DFT results

Task: estimate the GGA-PBE result for PbGe (space group F-43m).
Answer: volume 33.5 Å³/atom

Q: What does GGA-PBE give for Hg2Zn2S3Se (space group P3m1)?
A: The volume is 24.4 Å³/atom.

Task: estimate the PW91 result for cubic CsCdCl3 (space group Pm-3m).
Answer: bulk modulus 30 GPa

Task: estimate the GGA-PBE result for PbZnS2 (space group P63mc).
Answer: mean electron effective mass 0.32 m_e

Task: estimate the PET-OMat-S+D3(BJ) (machine-learned potential) result for ordered InSe0.5S0.5 (space group P3m1) (ordering with P3m1 symmetry, 33% of pairs unlike).
Answer: formation energy -0.54 eV/atom

Task: estimate the PET-MAD-S 1.6 (machine-learned potential) result for PbCdSSe (space group Pmm2) (remark: without LO-TO splitting).
Answer: highest zone-center phonon frequency 231 cm-1

Task: estimate the GGA-PBE result for EuPd2Ge2 (space group P4/nmm) (under 4 GPa pressure).
Answer: largest spin moment on one atom 6.474 μB

Task: estimate the GGA-PBEsol result for MgCdZnTe3 (space group P3m1).
Answer: bulk modulus 42 GPa

Task: estimate the GGA-PBE result for SrZnSi3 (space group I4mm).
Answer: bulk modulus 66 GPa

Task: estimate the SCAN result for HfTi2MoN4 (space group P3m1) (under 6 GPa pressure).
Answer: density of states within about 0.2 eV of the Fermi level 0.528 states/eV per atom

Q: What does GGA-PBE give for K2CuFeBr6 (space group P4/mmm) (remark: doubtful)?
A: The largest spin moment on one atom is 3.602 μB.

Q: What does SCAN give for Zr4S3Se3Te2 (space group Pm) (remark: doubtful: it includes the strain energy of another functional's geometry)?
A: The formation energy is -1.32 eV/atom.

Q: What does GGA-PBEsol give for Pb3ZrTi2O9 (space group Pmm2) (ε_[100] = +1.5%, uniaxial) (remark: doubtful)?
A: The mean electron effective mass is 1.04 m_e.

Task: estimate the RPBE result for a freestanding sheet of W2MoS4Se2.
Answer: theoretical smallest direct gap 1.760 eV

Q: What does GGA-PBE give for VNbC2 (space group P4/mmm) (same cell size and shape as ZrNbC2)?
A: The mean distance to the nearest neighbour is 2.286 Å and the mean distance from the V site to its 6 nearest neighbours is 2.295 Å.

Q: What does rev-vdW-DF2 give for wurtzite AlAs (space group P63mc) (under biaxial strain of +1.5% in the (0001) plane)?
A: The energy relative to the unstrained cell is 5.033 meV/atom and the mean in-plane stress, positive in tension is 2.235 GPa.